amorphous Pb36Zr34Al30 oxide was studied in r2SCAN with HSE06's shift (remark: a learned potential made the glass), where its calculated Eg (Tauc) equals 3.383 eV and its refractive index n at λ = 633 nm equals 2.136.
Within r2SCAN+D3, melt-quenched amorphous germanium-silicon-arsenic-selenium (38 at.% Ge, 10 at.% Si, 10 at.% As and 42 at.% Se) (remark: a learned potential made the glass) is found to have a calculated band gap Eg excluding band-tail states of 1.506 eV.
Within r2SCAN+rVV10, amorphous La66Si22Hf12 oxide (remark: a learned potential made the glass) is found to have a material density of 5.959 g/cm3, a Young's modulus of 83.174 GPa, an average cation coordination number of 6.128, an average bond length of 2.316 Å and a per-atom formation energy of -3.606 eV atom⁻¹.
melt-quenched amorphous C:H (49 at.% H, 1.513 g/cc) was studied in r2SCAN+rVV10 (remark: a learned potential made the glass), where its Cahill minimum lattice thermal conductivity at room temperature equals 1.6 W/m·K, its Cahill–Pohl κ_min in the high-temperature limit equals 2.1 W/m·K, its longitudinal acoustic (LA) sound velocity vLA equals 7.08 km/s and its transverse sound velocity equals 3.58 km/s.
Within r2SCAN with HSE06's shift, amorphous AlCaOxNy (Al:Ca = 57:43, O:N = 87:13) (remark: a learned potential made the glass) is found to have a calculated Eg (Tauc) of 4.570 eV and a refractive index n at λ = 633 nm of 1.770.
melt-quenched amorphous Si-Ba-Al-O (cation ratio Si:Ba:Al = 69:25:6) was studied in r2SCAN+rVV10 (remark: a learned potential made the glass; this method failed its lab check; its conductivities tend to be low), where its AF thermal conductivity at 600 K equals 0.717 W/m·K.
Within DFT-r2SCAN, amorphous tungsten-magnesium (71 at.% W and 29 at.% Mg) (remark: a learned potential made the glass; the alloy has partly unmixed; some cells are partly ordered) is found to have a material density of 12.9 g/cm3.
amorphous Al52B25Si23 oxide was studied in r2SCAN+rVV10 (remark: a learned potential made the glass), where its average Born effective charge of Al equals 2.72 e, its average Born effective charge of B equals 2.18 e, its average Born effective charge of O equals -1.67 e and its average Born effective charge of Si equals 3.19 e.